DFT results

r2SCAN+rVV10 gives monolayer HfSeS stacked on monolayer InSe a binding energy per unit area of 12.66 meV/Å^2, a d_int of 3.403 Å and an interface dipole Δ of 0.042 eV.